Within r²SCAN+rVV10, amorphous Ge27As20Te53 (remark: a learned potential made the glass) is found to have a density of 5.29 g/cm³.
The Ti_Zr defect in a-Zr₂Al₂O₇ was studied in HSE (remark: this method missed its lab check; a learned potential made the glass; only 3 of 6 sites gave a value), where its standard deviation over sites of the vertical level above valence band (charge +1 to 0) equals 0.34 eV and its standard deviation over sites of the vertical level above valence band (charge -2 to -1) equals 0.22 eV.
a-Si₁₂.₃Hf₁₂Zr₉O₆₆.₇ was studied in r²SCAN (remark: a learned potential made the glass), where its static dielectric constant equals 13.408.
amorphous Pb40Bi35Ga25 oxide was studied in r²SCAN+rVV10 (remark: a learned potential made the glass; this method failed its lab check; its conductivities tend to be low), where its Allen-Feldman thermal conductivity (100 K) equals 0.239 W/(m K), its Allen-Feldman thermal conductivity (150 K) equals 0.300 W/(m K), its Allen-Feldman thermal conductivity (200 K) equals 0.342 W/(m K), its Allen-Feldman thermal conductivity (250 K) equals 0.371 W/(m K), its Allen-Feldman thermal conductivity (400 K) equals 0.414 W/(m K) and its Allen-Feldman thermal conductivity (500 K) equals 0.427 W/(m K).